Simulation summary

the gas-phase reaction WCl(NH2)5 → WCl(NH2)4 + NH2 by PBE0-D3(BJ) → length of the W-N bond to the dissociating ligand before dissociation 1.986 angstrom, overall Wiberg-Mayer bond order between the leaving ligand and the rest of the complex 0.96, relaxed force constant of the cleaved bond, before cleavage 300 N/m, Bader charge of the leaving ligand in the reactant -0.45 e, electronic dissociation energy with fragments kept at their geometries in the reactant 364 kJ mol⁻¹
formation of PH$_{3}$ and InCl$_{2}$(OH)(H$_{2}$O) from H$_{2}$O and InCl$_{2}$(PH$_{2}$)(H$_{2}$O) in aqueous solution, in pure water, 1 M undissociated molecules, continuum solvation only by DLPNO-CCSD(T)/CBS//B3LYP-D4 plus ωB97M-V/SMD solvation (remark: checked against only a few measurements) → Δ$_{r}$G(25 °C) 29.8 kJ mol⁻¹
Mo in Im-3m, solute In on the (110) surface, unreconstructed, with the step along [1-11], on the vicinal (5 4 -1) surface with terraces 11.5 Å wide, one In per 8.1 Å of step, relative to In in place of a top-layer Mo atom in the terrace's middle by DFT (PBEsol) (remark: not checked against measurements) → site energy for substitution of a step-edge Mo atom -0.13 eV, E$_{site}$ (solute replacing top-layer Mo at the step foot) 1.23 eV, E$_{site}$ (solute adatom attached to the step, μ_Mo = E$_{bulk}$ per atom) -0.05 eV, site energy as a terrace adatom (extra Mo atom referenced to the bulk) 0.71 eV
In$_{2}$Sr in P6$_{3}$/mmc, r2SCAN-relaxed structure by r2SCAN + spin-orbit coupling → mean Fermi velocity v$_{F}$ 5.49 ×10⁵ m/s